Simulation summary

1. ordered Ta0.5Nb0.5C [Pmmn]: r2SCAN lattice constant a 3.160 Å, lattice constant b 4.473 Å, lattice constant c 6.330 Å, density 11.05 g/cm³, mean distance to the nearest neighbour 2.222 Å
2. GaAlSe5 [I-4], at 1 GPa: r2SCAN lattice constant a 7.294 Å, lattice constant c 6.395 Å, density 4.798 g/cm³, mean distance to the nearest neighbour 2.451 Å, shortest distance from Al to its first shell of neighbours 2.414 Å, longest distance from Al to its first shell of neighbours 2.414 Å
3. ordered Sn0.375Si0.125Ge0.5 [R3m]: r2SCAN lattice constant a 4.223 Å, lattice constant c 41.90 Å, density 5.193 g/cm³, mean distance to the nearest neighbour 2.551 Å
4. TiNbO4 [I-4m2]: r2SCAN lattice constant a 3.903 Å, lattice constant c 9.748 Å, density 4.580 g/cm³, mean distance to the nearest neighbour 1.996 Å, mean distance from Ti to its 6 nearest neighbours 2.008 Å